DFT results

| formula | symmetry | system | method | remark | formation energy E_f [eV] |
|---|---|---|---|---|---|
| HfNbPtS6 | P3m1, No. 156 | neutral platinum antisite on the niobium site, pure-element reservoirs, 36-atom supercell | SevenNet-0 (machine-learned potential) | doubtful: it includes the strain energy of another functional's geometry | 2.03 |
| ordered LaPt2Ga0.5Al1.5 | P-4m2, No. 115 | neutral hydrogen interstitial, pure-element reservoirs, 40-atom supercell | revTPSS | doubtful: it includes the strain energy of another functional's geometry | 0.02 |